Computed values

Q: What does vdW-DF2 give for a BeCd2ZnS4(11-20) slab (R3m) (7.7 Å thick layer)?
A: The ionization energy is 6.41 eV.

Task: estimate the DFT-PBEsol result for Lu3NiAl3Ge2 (P-62m).
Answer: density of states within about 0.4 eV of the Fermi level 0.421 states/eV per atom

Q: What does hybrid DFT (HSE06) give for Hf substituting for Nb in TiTaNbMo6 (Fmm2) (1 in 4)?
A: The density of states within about 0.4 eV of the Fermi level is 0.593 states/eV per atom.

Q: What does optB88-vdW give for Ge on the Al site (next to 6 Al, 2 Pt and 6 Rh) in Rh5PtAl6 (C2/m) (1 out of 18)?
A: The density of states within about 0.4 eV of the Fermi level is 0.323 states/eV per atom.

Q: What does DFT (LDA) give for AsSeCl (P3m1)?
A: The mean electron mass is 0.28 m_e.

Q: What does LAK give for Mn4VFeGe2N2 (I422)?
A: The largest spin moment on one atom is 3.250 μB.

Task: estimate the DFT-PBEsol result for an IrNi3CuAl5(110) slab (P4mm) (8.2 Å thick layer).
Answer: density of states within about 0.2 eV of the Fermi level 0.459 states/eV per atom

Q: What does RPA@r²SCAN give for Ru2B3C (Fmm2) (remark: doubtful: it includes the strain energy of another functional's geometry)?
A: The energy of formation is 0.09 eV/atom.

Task: estimate the DFT-PBEsol result for Mg on the Y site in YB6 (yttrium hexaboride) (Pm-3m) (1 out of 8).
Answer: density of states within about 0.4 eV of the Fermi level 0.119 states/eV per atom

Q: What does r²SCAN+rVV10 give for Ge on the Si site in Mn3Si (trimanganese silicide) (Fm-3m) (1 out of 8) (remark: doubtful: the cells may be in different spin or electronic states, so their differences needn't come from the stated change)?
A: The density of states within about 0.4 eV of the Fermi level is 0.672 states/eV per atom, the spin polarisation near the Fermi level is 30.05 %, the net spin moment of the cell is 56.4 μB and the largest spin moment on one atom is 3.128 μB.

Q: What does DFT-PBEsol give for the (0001) surface of hexagonal YH3O3 (P63/m) (3.5 Å film)?
A: The ionization energy is 5.83 eV.

Task: estimate the DFT (LDA) result for Ag on the Pd site (next to 4 Cu, 4 In and 3 Ni) in PdNiCuIn2 (P3m1) (Ag doping level: 25%).
Answer: density of states within about 0.4 eV of the Fermi level 0.470 states/eV per atom